GdVO4 (I41/a), (001) surface, 5.6 Å film
functional: PBEsol+SOC
magnetic moment: 1.2 μ_B/atom

PrRuSi₂ (#11)
functional: HISS
magnetic moment: 0.5 μ_B/atom